DFT results

DFT (r2SCAN) predicts that Ge2La3Sn2 (space group No. 71) has an unscreened Drude plasma energy of 2.59 eV, a minimum unscreened ħω_p over polarizations of 1.83 eV, a first (lowest) plasmon energy of 12.90 eV, a percentage of solar radiation absorbed by an opaque slab of 49 %, a light transmittance τv of a 10 nm layer of 30 % and a spectral extent of optical hyperbolicity of 0.00 eV.